{"formula": "monoclinic BiZnSr2P", "sg": "P21/m, #11", "case": "hole carriers", "xc": "HSE06 + spin-orbit coupling", "highest power factor over relaxation time (300 K) [×10¹⁰ W/(m K² s)]": 2.8, "highest power factor over relaxation time (600 K) [×10¹⁰ W/(m K² s)]": 7.9, "highest power factor over relaxation time (900 K) [×10¹⁰ W/(m K² s)]": 14}
{"formula": "monoclinic MnCu2GeTe2S2", "sg": "C2, #5", "xc": "r2SCAN", "remark": "without LO-TO splitting", "highest zone-center phonon frequency [cm-1]": 326}